Calculated properties

r2SCAN+U predicts that CoFe2V3(PO4)6 in P1 has an absolute difference between majority- and minority-spin VBM energies of 0.01 eV and an E_CBM(opposite spin) − E_CBM of 0.01 eV.
r2SCAN predicts that Ti₂NiRh₅ in Pbam, No. 55 has a mean Bader charge on titanium atoms of 1.55 e, a mean Bader charge on nickel atoms of -0.17 e and a mean Bader charge on rhodium atoms of -0.58 e.
r2SCAN predicts that HfZrRh₂Sb₂ in R3m, No. 160 has a bulk modulus of 151 GPa.
r2SCAN+rVV10 gives Tl₃SbCl₆ in P2₁/c, No. 14 an avg. Bader vol. (Tl) of 31.0 Å³, an avg. Bader vol. (Sb) of 18.3 Å³ and an avg. Bader vol. (Cl) of 32.0 Å³.